Calculated properties

WMoS4, sheet
functional: DFT-PBEsol
ionization energy: 5.8 eV

SrK4Se2I2 (space group P4/mmm)
functional: HSE06@PBE
calculated band gap: 2.7 eV

Al2YLaO6 (space group R32)
functional: HSE06@PBE
calculated smallest direct gap: 6.731 eV

CoLu3O6 (space group Cmc21)
functional: PBE+U
lattice constant a: 8.677 Å
lattice constant b: 10.85 Å
lattice constant c: 5.322 Å

zinc-blende CdS (space group F-43m)
functional: GW (G0W0@PBE)
calculated band gap: 2.2 eV
experimental value: band gap 2.5 eV (cubic, 298 K)

MoSSe, 2D form, isotropic in-plane strain of -1%
functional: PBE0@PBE
calculated smallest direct gap: 2.814 eV

8H-ZnS, initial space group P63mc, form 1
functional: PET-MAD-S 1.6 (machine-learned potential)
energy of formation: -1.0 eV/atom
experimental value: ZnS (zincblende, F-43m): formation enthalpy -206 kJ/mol, or -1.068 eV/atom (298.15 K)

Cu3Co3Mg2C2 (space group P-4m2), P = 7.5 GPa
functional: DFT (r2SCAN)
density of states within about 0.2 eV of the Fermi level: 0.524 states/eV per atom